Calculated properties

amorphous InGaZnO4 with 6.9 OH per nm², Mo atom (bonded to 2 O and 2 Cl, and to 2 O of the surface) of intact adsorbed MoO2Cl2, coverage 0.86 per nm² | r²SCAN+rVV10 (remark: one small patch, and a learned potential made the glass; the surface is metastable, as it has a lower form; partly dissociated, with a bond stretched by over 18%; at best metastable, as a reacted form is lower; a bond of the surface opens) | d_Mo-O: 1.71 Å | smallest bond length d(Mo–Cl): 2.36 Å | max. Mo-Cl bond distance: 2.81 Å | minimum Mo–O bond distance to the substrate: 1.91 Å | longest adsorbate–surface Mo–O bond: 2.27 Å | vertical position with respect to the top non-H surface atom prior to adsorption: -0.1 Å